First-principles data

Q: What does scalar-relativistic PBE0 give for a single gas-phase pair of neutral S and Ar atoms (b = 0 trajectory on the lowest electronic state found, as a function of relative translational energy) (remark: not checked against measurements)?
A: The apsis of the collision at 1 eV is 2.308 angstrom, the apsis of the collision at 3 eV is 1.754 angstrom, the apsis of the collision at 10 eV is 1.462 angstrom, the apsis of the collision at 30 eV is 1.219 angstrom, the apsis of the collision at 100 eV is 0.956 angstrom and the apsis of the collision at 300 eV is 0.684 angstrom.

Q: What does LDA on r2SCAN+rVV10 geometries give for a free-standing (001) film of 6 cation layers cut from tetragonal (P42/nmc) ZrO2 (indexed on a 3.6 × 3.6 × 5.2 Å cell, with 1 × (O replaced by 2 Cl) on each face per 26 Å² cell) (remark: not checked against measurements; it may have no barrier to the lower form; only metastable)?
A: The surface formation energy (mean of both faces, relative to the crystal and free HCl and H2O at 0 K) is 1.1 J/m^2, the excess energy over the bulk monoclinic (P21/c) polymorph and free HCl and H2O molecules at 0 K is 346.5 meV per cation, the energy of the exchange reaction between the bare film and HCl, evolving H2O, per O replaced by 2 Cl (negative if exothermic) is -0.934 eV and the abs. face-to-face vacuum-level offset is 0.00 eV.

Q: What does rev-vdW-DF2 give for the surface reaction SiOC(CF3)(CHC(CF3)(O))(ads) → hfac(ads) + Si(ads) on Ru(0001) (hfac: hexafluoroacetylacetonate) (remark: not checked against measurements)?
A: The energy of reaction with all species adsorbed separately is -0.02 eV.

Task: estimate the r²SCAN result for Cl substituting for Sc at the Al3Sc(111)/N-terminated WC-type TaN(0001) coincidence interface (interfacial solute density of one atom per 0.87 nm², 1:4 surface cells in coincidence at 0°, TaN side strained by -1.6% and -1.6%) (remark: not checked against measurements; an idealized interface, with no sites tried inside the TaN; the conductor would break within itself first; the fracture surfaces are metastable).
Answer: energy to move a solute from a substitutional site in bulk Al3Sc to the Al3Sc fracture surface (negative if bound) -3.27 eV

Task: estimate the ωB97M-V/SMD//B3LYP-D4 result for the aqueous cleavage of the Si-O bond of Si(OSi(OH)3)2F-OSi(OH)3 (a cluster model of SiO2) by HF2⁻ (3 further explicit waters, etchant at 1 mol/L, associative path) (remark: this method missed its lab check).
Answer: Gibbs free energy of the reactant complex relative to the separated reactants at 25 °C -12.9 kJ/mol, Gibbs free energy difference ΔG at 25 °C of transition state 1 (Si-F formation accompanied by H transfer) with respect to the sum of the isolated reactants 39.2 kJ/mol, ΔG of the first intermediate (adduct) vs. separated reactants at 25 °C 15.0 kJ/mol, relative Gibbs energy of TS2 (hydrogen transfer, 25 °C, separated reactants as zero) 26.2 kJ/mol, relative free energy at 25 °C of the adduct formed as the second intermediate, with the sum of the isolated reactants set to zero 19.6 kJ/mol and G(TS3, Si-O breaking) − ΣG(isolated reactants) at 25 °C 30.7 kJ/mol

Q: What does r²SCAN give for Ru diffusion via vacancies in cubic titanium nitride (space group Fm-3m, #225) (on the Ti sublattice, in a pair with one Ti vacancy) (remark: this method missed its lab check)?
A: The activation energy of diffusion at a fixed vacancy concentration is 3.34 eV.

Q: What does r2SCAN+rVV10 give for Te:Hf0.5Zr0.5O2 in the antipolar Pbca phase, 3.12 cation% Te (zero pressure, one Zr16Hf15TeO64 SQS)?
A: The Bader charge of Te (average) is 2.48 e, the Bader charge of Hf (average) is 2.73 e, the Bader charge of Zr (average) is 2.69 e and the Bader charge of O (average) is -1.35 e.

Q: What does HISS give for N on Al's site in wurtzite AlN (space group P63mc) (net spin 0 μB at charge 0 and 1 μB at charge -1, in a metastable form at charge -1) (remark: this method missed its lab check)?
A: The (0/−1) defect level above the top of the valence band is 3.41 eV and the (0/−1) defect level below the bottom of the conduction band is 3.20 eV.

Q: What does ωB97M-V/SMD//B3LYP-D4 give for H3PO4-assisted hydrolysis of the Si–O bond in Si(OH)3-OZr(OH)3 (zirconium silicate cluster model) in aqueous solution (3 added explicit waters, c(etchant) = 1 mol/L, along the associative path) (remark: this method missed its lab check; the change with temperature is unreliable; the metal has fewer neighbors than in many solids, so may react far more easily than its film; the metal may hold too few waters; forms with a further bridge, which can be much lower, were left out)?
A: The activation free energy at 80 °C (largest rise from the reactants or any earlier minimum) is 87.5 kJ/mol, the log10 of the reaction rate per bond in 1/s from the Eyring equation at 80 °C with 1 M etchant is -0.1, the activation free energy at 160 °C (largest rise from the reactants or any earlier minimum) is 90.1 kJ/mol and the log10 of the reaction rate per bond in 1/s from the Eyring equation at 160 °C with 1 M etchant is 2.1.

Task: estimate the PBEsol on HSE06 geometries result for an N vacancy (charge +1; 3.4 Å into the amorphous Si3N4 from the interface at the metal face (0001) of Al0.25Ga0.75N; nearest its centre are Si at 1.6 Å, Si at 1.6 Å and Si at 2.6 Å) in a stack of Si3N4/Al0.25Ga0.75N (polar faces) (remark: atoms' shifts narrowly missed their lab check; one small model of the interface).
Answer: defect-induced initial-state Si 2p CLS of a single atom at 3.3 Å from the centre of the defect 0.39 eV and defect-induced initial-state Si 2p CLS of a single atom at 3.4 Å from the centre of the defect 0.36 eV

Q: What does LAK on r2SCAN geometries give for an In atom (bonded to 5 O at 2.02 to 2.30 Å) in a-InGaO (In:Ga = 3:1) (quenched sample no. 4, free of defects) (remark: such values missed their lab check, which had only other elements; a learned potential made the glass)?
A: The quadrupole coupling constant C_Q of ¹¹⁵In is -257 MHz.

Q: What does PBE0-D3(BJ) give for gaseous [GaH2(NMe2)]2?
A: The coordination bond length Ga-H, central atom to ligand is 1.556 angstrom, the coordination bond length Ga-N, central atom to ligand is 2.018 angstrom, the intrinsic atomic orbital partial charge on the central gallium is 0.52 e, the Bader charge of the central Ga atom is 1.36 e and the through-space distance between the two central atoms is 2.888 angstrom.

Task: estimate the HSE06 result for a Si dangling bond (backed by three Si) near the interface of SiO2 on Si0.75Ge0.25(001) strained to Si (0.8 Å into the Si0.75Ge0.25 from interface 2, total charge 0, reaction: Si• + HF → Si-F + H) (remark: one path at one site in one model; the released atom ends up bonded, not free; not checked against measurements).
Answer: energy of the initial state with respect to the neutral dangling bond plus free HF 0.04 eV, TS energy referenced to the separated reactants, neutral dangling bond and gas-phase HF 1.13 eV and reaction energy ΔE_r with non-interacting reactants and non-interacting products 0.45 eV

Q: What does GGA-PBEsol give for wurtzite ZnO doped with 50% Mg on the cation sites (film orientation (0001), -2% biaxial strain, single quasi-random Zn24Mg24O48 supercell, mono-domain) (remark: not checked against measurements)?
A: The elastic constant C11 is 203 GPa, the elastic constant C12 is 120 GPa, the elastic constant C13 is 103 GPa, the elastic constant C33 is 219 GPa and the elastic constant C44 is 37 GPa.

Q: What does PBEsol ΔSCF on r2SCAN+rVV10 geometries give for a C atom (in C14H17Ru; bonded to 3 H and C; 3.3 Å above the adsorbate-free surface's top heavy atom) of reacted Ru(EtCp)2 (split into C14H17Ru (on Ir) and H (on Ir)) on uncovered (111) face of iridium (adsorbed at an areal density of 0.98/nm²) (remark: not checked against measurements; other products may be lower)?
A: The core-level C 1s binding-energy shift (relative to C bonded to 3 H and C in gaseous Ru(EtCp)2, after adding the adsorbate-free surface's work function) is -0.40 eV.

Task: estimate the r2SCAN + Boltzmann transport with a constant mean free path result for orthorhombic LaZn4 (space group Cmcm, #63) (geometry optimized at the r²SCAN level, axis convention c < a < b) (remark: not checked against measurements).
Answer: Δρ_⊥/ρ_0 (orbital, averaged over three axes, Bλ = 100 T·nm) 3.0 %, Δρ_⊥/ρ_0 (orbital, averaged over three axes, Bλ = 1000 T·nm) 55 %, orbital LMR at B × MFP = 100 T nm (mean of three axes) 1.3 % and orbital LMR at B × MFP = 1000 T nm (mean of three axes) 18 %